## the gas-phase addition MoO2I2 + HCl → MoO(OH)ClI2
PBE0-D3(BJ)//ωB97X-D3(BJ) results
remark: not checked against measurements
molar reaction enthalpy ΔrH at T = 298 K: -3.8 kJ/mol

## elementary step CH2C(C)CH2* + O* → CH2C(C)CH* + OH* on Ru(10-11)
optB88-vdW//rev-vdW-DF2 results
remark: the same calculation in rev-vdW-DF2 missed its lab check
barrier height from the separately adsorbed reactants: 1.69 eV

## single H atom trapped in an O vacancy in low-density amorphous InGaZnO4 (5.24 g cm⁻³)
HSE06 (relaxed in HSE06) results
remark: a learned potential made the glass; not checked against measurements; the RPA puts such levels lower in energy; some of its traps are shallow in r2SCAN, and may ionise in a larger cell
standard deviation of the (+1/-1) charge transition level over sites: 0.24 eV
standard deviation over sites of the transition level ε(+1/-1), including any exothermic hop at each charge: 0.24 eV

## AlMe2Cl adsorbed on Si0.5Ge0.5(100)-(2×1), with one H on each dimer atom, non-dissociative adsorption, θ = 0.82 nm⁻²
RPA@PBEsol//r2SCAN+rVV10 results
remark: not checked against measurements; one random arrangement of the alloy; counts from the monomer, though the vapour can be largely dimers
adsorption energy, defined as E(adsorbate/surface) − E(surface) − E(free adsorbate): -0.52 eV

## gaseous RuOCl2, name: dichlorooxoruthenium
PBE0-D3(BJ)//ωB97X-D3(BJ) results
remark: not checked against measurements; a ground state's spin is unsure
vertical ionization energy: 9.83 eV
first adiabatic ionization energy: 9.75 eV
vertical electron affinity EA_v: 2.67 eV
EA (adiabatic): 2.95 eV

## ZrP (Fm-3m)
r2SCAN+SOC results
remark: not checked against measurements
ρ₀λ figure of merit in the constant-mean-free-path approximation: 9.52 ×10⁻¹⁶ Ω m²

## amorphous oxide with a metal composition of In:Ga:Zn = 3:1:2, O atom (bonded to 3 In; 3.93 Å from the defect) at an O vacancy holding one H (charge -1; as H on metal; the missing O was bonded to 4 In; nearest metals In at 1.9 Å, In at 2.0 Å, In at 2.3 Å, In at 2.3 Å and Ga at 3.5 Å)
r²SCAN results
remark: not checked against measurements; a learned potential made the glass; metals trap two of the electrons, and in HSE06 such forms are almost never as stable as charge +1; without the cell's charged background, about 0.2 eV higher per unit of positive charge; with the core hole its sign may differ
initial-state oxygen 1s core-electron binding energy minus its mean value in the film without defects: -0.39 eV
initial-state O 1s core-level binding energy shift relative to the same atom in the defect-free structure: -0.04 eV

## CoCp2 adsorbed on a free monolayer of MoS2, coverage 0.72 per nm², intact
rev-vdW-DF2//r2SCAN+rVV10 results
remark: not checked against measurements; the gap nearly closes, so it's sensitive to the cell and method
adsorption energy, defined as E(adsorbate/surface) − E(surface) − E(free adsorbate): -0.74 eV